DFT results

We ran DFT (PBE) on Fe2PtPd in I4/mmm and found that its magnetization M is 1.67 μB per atom. When Co3Pd in No. 187 is calculated with DFT (PBE), the magnetization M is 1.34 μB per atom. When FePtNi2 in No. 25 is calculated with DFT (PBEsol), the magnetization M is 1.18 μB per atom. When CuGaCr2Se6 in No. 146 is calculated with DFT (r2SCAN), the magnetization M is 0.44 μB per atom. When TaReS4 in No. 187 is calculated with PBE+D3(BJ), the magnetization M is 0.04 μB per atom. When TiMoS3Te in No. 156 is calculated with PBE+D3(BJ), the magnetization M is 0.05 μB per atom. We ran DFT (PBEsol) on TiCr2NbO8 in No. 65 and found that its magnetization M is 0.42 μB per atom. When MnCoNi4O8 in No. 216 is calculated with DFT (r2SCAN), the magnetization M is 0.86 μB per atom.